Computed values

HfO$_2$ in the polar orthorhombic Pca2_1 structure doped with Sn at 3.12% of cation sites and containing uncompensated O vacancies at 1.56% of O sites (stress-free, one quasi-random Hf31SnO63 cell, uniform polarization reversal through the tetragonal structure) was studied in r²SCAN+rVV10, where its average volume per cation in the transition-state structure equals 33.31 Å^3 and its computed band gap (at the transition state) equals 3.5 eV.
Within r²SCAN+rVV10, rock salt AlN with Zn on 12.5% of the cation sites and Si on 12.5% of the cation sites (stress-free, one quasi-random Al36Zn6Si6N48 cell) is found to have a volume/cation of 16.62 Å^3.
Zn-substituted m-phase Hf$_{0.5}$Zr$_{0.5}$O$_2$ (P21/c) with a Zn cation fraction of 3.12% and a compensating O-vacancy fraction of 1.56% (clamped to the polar phase's (001) plane at 0% biaxial strain, in its own lowest orientation, one quasi-random Zr16Hf15ZnO63 cell) was studied in r²SCAN+rVV10, where its volume/cation equals 34.39 Å^3 and its σ$_{in}$-plane, mean (+ tensile, − compressive) equals -0.8 GPa.
Within r²SCAN+rVV10, Al,Ti-codoped polar orthorhombic (Pca2_1) HfO$_2$ with Al on 6.25% and Ti on 3.12% of the cation sites and compensating vacancies on 1.56% of the O sites (stress-free, one quasi-random Hf29Al2TiO63 cell, uniform polarization reversal with the polar and spacer layers swapping roles) is found to have an average volume per cation in the transition-state structure of 34.54 Å^3 and a computed band gap (at the transition state) of 3.8 eV.
B-doped wurtzite AlN with B on 16.7% of cation sites, filling adjacent (0001) planes one after another (stress-free, Al40B8N48 cell, lowest unconstrained path found for polarization reversal in 48 formula units) was studied in r²SCAN+rVV10, where its average volume per cation in the transition-state structure equals 20.14 Å^3, its transition-state c/a ratio equals 1.576 and its computed band gap (at the transition state) equals 4.0 eV.
Within r²SCAN+rVV10, the antipolar Pbca phase of HfO$_2$ with Lu and Ta substituted on 6.25% and 6.25% of the cation sites, respectively (stress-free, one quasi-random Hf28Lu2Ta2O64 cell) is found to have a volume/cation of 32.94 Å^3.
Within r²SCAN+rVV10, Pca2₁ HfO$_2$ with 3.12% C on the cation sites (stress-free, one quasi-random Hf31CO64 cell, uniform polarization reversal with oxygen crossing the cation planes, through Pbcm) is found to have an average volume per cation in the transition-state structure of 32.62 Å^3 and a computed band gap (at the transition state) of 3.8 eV.
Within r²SCAN+rVV10, polar orthorhombic (Pca21) Hf0.5Zr0.5O2 with Ce on 6.25% of the cation sites ((111) film at +2% biaxial strain, one quasi-random Hf15Zr15Ce2O64 cell, uniform polarization reversal with the polar and spacer layers swapping roles) (remark: another path to the same state is lower) is found to have an average volume per cation in the transition-state structure of 36.43 Å^3 and a computed band gap (at the transition state) of 2.5 eV.
Within r²SCAN+rVV10, Gd-substituted polar orthorhombic Hf$_{0.5}$Zr$_{0.5}$O$_2$ with Gd on 6.25% of cation sites and 1.56% of the O sites vacant to compensate it ((001) film at -3% biaxial strain, one quasi-random Hf15Zr15Gd2O63 cell, uniform polarization reversal with the polar and spacer layers swapping roles) (remark: 4f levels left out) is found to have an average volume per cation in the transition-state structure of 32.56 Å^3 and a computed band gap (at the transition state) of 4.0 eV.
t-phase HfO$_2$ (P42/nmc) with 12.5% Gd (cation-site basis) and 3.12% compensating O vacancies (O-site basis) (clamped to the polar phase's (111) plane at +2% biaxial strain, in its own lowest orientation, one quasi-random Hf28Gd4O62 cell) was studied in r²SCAN+rVV10 (remark: the tetragonal cell is distorted, and is tetragonal only on average), where its volume/cation equals 34.31 Å^3 and its σ$_{in}$-plane, mean (+ tensile, − compressive) equals 4.7 GPa.
t-phase Hf$_{0.5}$Zr$_{0.5}$O$_2$ (P42/nmc) with 6.25% Al (cation-site basis) and 1.56% compensating O vacancies (O-site basis) (clamped to the polar phase's (111) plane at -1% biaxial strain, in its own lowest orientation, one quasi-random Hf15Zr15Al2O63 cell) was studied in r²SCAN+rVV10 (remark: the tetragonal cell is distorted, and is tetragonal only on average), where its volume/cation equals 33.19 Å^3 and its σ$_{in}$-plane, mean (+ tensile, − compressive) equals 0.6 GPa.
La-substituted polar orthorhombic Hf$_{0.5}$Zr$_{0.5}$O$_2$ with La on 6.25% of cation sites and 1.56% of the O sites vacant to compensate it (clamped to the polar phase's (111) plane at -1% biaxial strain, in its own lowest orientation, one quasi-random Hf15Zr15La2O63 cell) was studied in r²SCAN+rVV10, where its volume/cation equals 33.83 Å^3 and its σ$_{in}$-plane, mean (+ tensile, − compressive) equals -3.5 GPa.
Zn/Ta co-substituted wurtzite GaN with cation-site fractions of 33.3% Zn and 16.7% Ta (stress-free, one quasi-random Ga24Zn16Ta8N48 cell, uniform polarization reversal through the layered hexagonal structure) was studied in r²SCAN+rVV10, where its average volume per cation in the transition-state structure equals 23.15 Å^3, its transition-state c/a ratio equals 1.384 and its computed band gap (at the transition state) equals 1.9 eV.
Within r²SCAN+rVV10, w-Al$_{0.67}$Sc$_{0.33}$N:B with B at 16.7% of cation sites ((0001) film at -2% biaxial strain, one quasi-random Al24Sc16B8N48 cell, lowest unconstrained path found for polarization reversal in 48 formula units) is found to have an average volume per cation in the transition-state structure of 21.53 Å^3, a transition-state c/a ratio of 1.585 and a computed band gap (at the transition state) of 2.5 eV.
Within r²SCAN+rVV10, polar orthorhombic (Pca21) Hf0.5Zr0.5O2 with Al on 3.12% of the cation sites, Sc on 3.12% of the cation sites and compensating vacancies on 1.56% of the O sites (stress-free, one quasi-random Hf15Zr15AlScO63 cell) is found to have a volume/cation of 33.49 Å^3 and a mean displacement of the anions along the polar axis from the cubic fluorite positions of 0.252 angstrom.
Within r²SCAN+rVV10, Pca2₁ ZrO$_2$ ((111) film at -2% biaxial strain, lowest unconstrained path found for polarization reversal in 32 formula units) is found to have an average volume per cation in the transition-state structure of 33.31 Å^3 and a computed band gap (at the transition state) of 4.5 eV.
Within r²SCAN+rVV10, planar-constrained hexagonal h-AlN with 8.33% of the cations replaced by In (clamped to the wurtzite phase's (0001) plane at -2% biaxial strain, one quasi-random Al44In4N48 cell) is found to have a volume/cation of 19.12 Å^3, a c/a ratio of 1.518 and a σ$_{in}$-plane, mean (+ tensile, − compressive) of -48.1 GPa.
Ca-doped wurtzite Al$_{0.67}$Sc$_{0.33}$N with 12.5% cation substitution and compensating N vacancies on 4.17% of N sites (stress-free, one quasi-random Al26Sc16Ca6N46 cell, uniform polarization reversal through the layered hexagonal structure) was studied in r²SCAN+rVV10, where its average volume per cation in the transition-state structure equals 23.43 Å^3, its transition-state c/a ratio equals 1.258 and its computed band gap (at the transition state) equals 1.4 eV.
t-phase Hf$_{0.5}$Zr$_{0.5}$O$_2$ (P42/nmc) with 6.25% Y (cation-site basis) and 1.56% compensating O vacancies (O-site basis) (clamped to the polar phase's (001) plane at +3% biaxial strain, in its own lowest orientation, one quasi-random Hf15Zr15Y2O63 cell) was studied in r²SCAN+rVV10 (remark: the tetragonal cell is distorted, and is tetragonal only on average), where its volume/cation equals 35.64 Å^3 and its σ$_{in}$-plane, mean (+ tensile, − compressive) equals 6.2 GPa.
polar orthorhombic (Pca21) HfO2 with La on 3.12% of the cation sites and Nb on 3.12% of the cation sites (stress-free, one quasi-random Hf30LaNbO64 cell, uniform polarization reversal through the tetragonal structure) was studied in r²SCAN+rVV10, where its average volume per cation in the transition-state structure equals 33.58 Å^3 and its computed band gap (at the transition state) equals 3.8 eV.
polar orthorhombic (Pca21) HfO$_2$ with Ca on 6.25% of the cation sites and Mo on 6.25% of the cation sites (stress-free, one quasi-random Hf28Ca2Mo2O64 cell, uniform polarization reversal through the tetragonal structure) was studied in r²SCAN+rVV10, where its average volume per cation in the transition-state structure equals 33.65 Å^3 and its computed band gap (at the transition state) equals 2.4 eV.
ZrO$_2$ in the polar orthorhombic Pca2_1 structure doped with Ge at 3.12% of cation sites and containing uncompensated O vacancies at 3.12% of O sites (stress-free, one quasi-random Zr31GeO62 cell) was studied in r²SCAN+rVV10, where its volume/cation equals 33.98 Å^3 and its mean displacement of the anions along the polar axis from the cubic fluorite positions equals 0.261 angstrom.
Within r²SCAN+rVV10, Pca2₁ HfO$_2$ with 6.25% Ce on the cation sites ((001) film at 0% biaxial strain, one quasi-random Hf30Ce2O64 cell, lowest unconstrained path found for polarization reversal in 32 formula units) is found to have an average volume per cation in the transition-state structure of 33.68 Å^3 and a computed band gap (at the transition state) of 2.4 eV.
Pca2₁ ZrO$_2$ with 6.25% Ge on the cation sites (clamped to the polar phase's (001) plane at 0% biaxial strain, in its own lowest orientation, one quasi-random Zr30Ge2O64 cell) was studied in r²SCAN+rVV10, where its volume/cation equals 33.84 Å^3 and its σ$_{in}$-plane, mean (+ tensile, − compressive) equals 0.0 GPa.